Calculations on the reaction BH3(g) → BH2* + H* (dissociative adsorption) at neighbouring atoms of two dimers in one row (bare Si and bare Si) on clean Si(001)-2x1 (periodic surface cell, 2.36 nm²) with r2SCAN+rVV10 (remark: the path was followed in a higher electronic state) yield a zero-point correction to the reaction energy (from the separated reactants to the product) of 0.08 eV.